First-principles data

We ran r2SCAN+rVV10 on the etch step (*Ge)2(*SiH)Ge• + COF2(g) → (*Ge)2(*SiH)GeF + COF(g) (the dangling bond taking F from COF2) on Si₀.₅Ge₀.₅(100)(2×1) with two H per dimer (one on each atom) (lateral cell size: 1.22 nm²) (remark: its k-points omit Γ, so the gap may be too wide; one random arrangement of the alloy) and found that its HOMO level of the slab before the etch step (E_vac = 0) is -5.01 eV, its slab LUMO energy vs. vacuum before the reaction step is -4.12 eV and its E_HOMO − E_vac of the slab (after the step, any gaseous product desorbed) is -5.38 eV.
When the point defect Co_Si in 3C-silicon carbide [F-43m] (3C polytype, charge 0, spin 1/2, about Cs symmetry, nucleus: Si with 4 C at 1.87 to 1.89 Å, 3.13 Å from the atom with the most spin, mean of 2 alike) is calculated with PBEsol on HSE06 geometries (remark: another electronic state than HSE06's; the isotropic part lacks core polarization), the Si-29 contact hyperfine constant is -13.1 MHz and the anisotropic part b of the silicon-29 hyperfine interaction (where A∥ = a + 2b) is -1.30 MHz.
We ran r2SCAN ΔSCF on an O atom (neighbours In at 2.05 Å (which has 5 O), In at 2.09 Å (6 O), In at 2.13 Å (6 O); 2.41 Å from the defect) at interstitial H (charge -1; as H on metal; nearest metals Zn at 1.7 Å, In at 1.9 Å, In at 2.2 Å, In at 2.8 Å and In at 3.2 Å) in amorphous 3:1:2 indium-gallium-zinc oxide (remark: not checked against measurements; a learned potential made the glass; usually not the lowest form at this charge; without the cell's charged background, about 0.2 eV higher per unit of positive charge) and found that its O 1s core-level shift (CLS) from the mean O binding energy in the pristine film is -0.54 eV.
We ran RPBE//rev-vdW-DF2 on the elementary step CC(O)CC(CF₂)O* → CCCC(CF₂)O* + O* on the Al/Cu-terminated η2-CuAl(001) surface, with cell axes ordered b < c < a (remark: the surface itself rearranges) and found that its reaction barrier measured from the adsorbed reactant is 1.19 eV.
When the etch step PF3(g) → F (on 1 Ga) + PF2 (on 1 Ga and 1 N), with the surface's Ga-N formed, and Ga-N parted (PF3 breaking its P-F bond) on bare (10-10) surface of GaN (lateral cell size: 0.99 nm²) is calculated with RPBE//r2SCAN+rVV10 (remark: not checked against measurements; the path starts from an adduct; the saddle covers only a later part of the step; the saddle covers only part of the step), the backward activation energy E_a,b is 1.44 eV.
When the band of the Si-O stretch of OH bonded to Si (mixed with the bend of OH bonded to Si; motion of the slab's own bonds; 5 modes per cell) at the reacting site before the step O-H* + Hf(NEtMe)4 → O-Hf(NEtMe)3* + HNEtMe on α-cristobalite SiO₂(101) with a single-silanol density of 4.9 nm⁻² (slab model with a cell area of 1.6 nm²) is calculated with PBEsol (remark: not checked against measurements), the infrared intensity I_⊥ (per cell, field perpendicular to the surface plane) is 300 km/mol.
We ran PBEsol on HSE06 geometries on the (Zr_Al + V_N) complex in wurtzite aluminum nitride (charge 0, spin 1, about Cs symmetry, nucleus: Al with 4 N at 1.88 to 1.90 Å, 3.31 Å from the atom with the most spin, mean of 2 alike) (remark: the sign means little, as η is near 1) and found that its ²⁷Al quadrupolar coupling constant is -1.72 MHz.
When the band of the antisymmetric C-H stretch of CH3 bonded to N (4 modes per cell) at the reacting site after the step SiMe3(NMe2) → SiMe3* + NMe2* on bare (110)-oriented Cu (slab model with a cell area of 1.1 nm²) is calculated with rev-vdW-DF2 (remark: not checked against measurements; the product may have lower forms), the infrared intensity I_⊥ (per cell, field perpendicular to the surface plane) is 27 km/mol.
When the intermediate in the aqueous cleavage of the Si-O bond of Si(OH)2-O in the ring Si(OH)2O(SiH2O)3 (a cluster model of SiO2) by water (helped by NH3) (3 further explicit waters, etchant at 1 mol/L, associative path; at this point: adduct) is calculated with B3LYP-D4/C-PCM, the silicon–oxygen separation along the bond to the leaving group is 1.765 Å.
We ran LAK on r2SCAN geometries on an O atom (bonded to 1 In and 2 Ga; 3.28 Å from the defect) at interstitial H (charge +1; as a hydroxyl; nearest metals Ga at 2.5 Å, In at 2.6 Å, Ga at 2.7 Å, Ga at 2.8 Å and In at 3.2 Å) in a-InGaO (In:Ga = 1:2) (remark: such values missed their lab check; a learned potential made the glass) and found that its ¹⁷O NMR quadrupolar coupling parameter C_Q is 4.95 MHz.
When the reaction Ti-O + NH3 → Ti-NH2 + H-O of one molecule with one Ti-O bond in SrTiO₃ in the amorphous state (one representative bond, r = 1.78 Å, attacked atom Ti (neighbors O ×4), leaving atom O (neighbors Ti ×1, Sr ×3, angles to the bond 99°/108°/133°)) is calculated with transition-state theory on r2SCAN+rVV10 (remark: not checked against measurements; a learned potential made the glass; other bonds change too; includes the molecule's move from another atom, where it may react more easily; the attacked bond doesn't fully break; no tunnelling or back reaction), the log₁₀ A (pre-exponential factor A in s⁻¹, with zero-point correction, 25 °C) is 15.2, the log₁₀ A (pre-exponential factor A in s⁻¹, with zero-point correction, 400 °C) is 14.1 and the log₁₀ A (pre-exponential factor A in s⁻¹, with zero-point correction, 900 °C) is 13.8.
When the (Cl_O + Zn_Al) complex in corundum (aluminum oxide) (charge +1, spin 1/2, about C1 symmetry, nucleus: Al with 5 O at 1.78 to 2.03 Å and 1 Cl at 2.25 Å, 2.03 Å from the atom with the most spin) is calculated with PBEsol on HSE06 geometries, the Voronoi spin population of the atom is -0.004 electrons.
We ran r2SCAN ΔSCF on r2SCAN+rVV10 geometries on a C atom (bonded to 3 H and Pt; one of 2 alike) of intact adsorbed Pt(MeCp)Me3 on clean m-HfO₂(-111) (adsorbed at a surface density of 0.76 × 10¹⁴ per cm²) (remark: its lab check passed, but had no case like this) and found that its BE(C 1s) relative to E_vac of the surface prior to adsorption (single-line experimental calibration) is 289.29 eV.
When an O atom (bonded to 2 In and 1 Ga; to 3 In and 1 Ga without the defect; 3.48 Å from the defect) at an O vacancy holding one H (charge -1; as H on metal; the missing O was bonded to 4 In; nearest metals In at 1.8 Å, In at 2.1 Å, In at 2.5 Å, In at 2.5 Å and Ga at 3.4 Å) in amorphous In-Ga-Zn oxide (In:Ga:Zn = 4:1:1) is calculated with r2SCAN (remark: not checked against measurements; a learned potential made the glass; it may ionize in a larger cell; metals trap two of the electrons, and in HSE06 such forms are almost never as stable as charge +1; without the cell's charged background, about 0.2 eV higher per unit of positive charge; with the core hole its sign may differ), the initial-state ΔBE(O 1s) vs. the O mean in the defect-free film is 0.21 eV and the initial-state ΔBE(O 1s) vs. the same atom without the defect is -0.29 eV.
When anti-site disordering in Sc₂Al [P6₃/mmc] (direction-averaged, atomic motion neglected, long-range order 0.01, ordered limit 1, random limit 0) is calculated with r2SCAN + Kubo-Greenwood on PBEsol geometries (remark: not checked against measurements; the lattice partly rebuilt itself on relaxing; a cell changed shape, which a film might not allow), the ρ_0 is 203 μΩ cm.
When interstitial H (charge +1; 5.1 Å into the Al0.25Ga0.75N from the interface at the N face (000-1) of Al0.25Ga0.75N; nearest its centre are H at 0.0 Å, N at 1.0 Å and Ga at 2.0 Å) in a stack of SiO₂/Al₀.₂₅Ga₀.₇₅N (polar faces) is calculated with PBEsol on HSE06 geometries (remark: atoms' shifts narrowly missed their lab check; one small model of the interface), the initial-state N 1s XPS shift produced by the defect at a single atomic site 2.7 Å from its center is 0.50 eV, the initial-state N 1s XPS shift produced by the defect at a single atomic site 2.9 Å from its center is 0.50 eV, the initial-state N 1s XPS shift produced by the defect at a single atomic site 3.0 Å from its center is 0.29 eV, the initial-state N 1s XPS shift produced by the defect at a single atomic site 3.1 Å from its center is 0.29 eV, the initial-state Ga 2p XPS shift produced by the defect at a single atomic site 3.2 Å from its center is 0.32 eV and the initial-state N 1s XPS shift produced by the defect at a single atomic site 3.2 Å from its center is 0.28 eV.